First-principles data

r²SCAN+rVV10 gives Pt3S2 (I213) an atomic volume of 23 A^3/atom.

r2SCAN meta-GGA predicts that LaNiB (P213) has a crystal density of 7.19 g/cc, an E$_{hull}$ (compound itself excluded from the hull) of 86 meV atom⁻¹, a cohesive energy per atom of 5.27 eV/atom and a DOS at the Fermi level of 0.38 per eV per atom.

r²SCAN+rVV10 predicts that monoclinic LiOH·H$_{2}$O (C2/m) has a formation enthalpy of -1.4 eV/atom. Experimentally, it has a formation enthalpy of -188.77 kcal/mol for LiOH(H2O) (single crystal, 298 K).

r²SCAN+U predicts that hexagonal V$_{2}$TiO$_{4}$ (P6$_{3}$mc) has an energy of the lowest non-altermagnetic order relative to the lowest altermagnetic order of -0.9 meV per magnetic atom.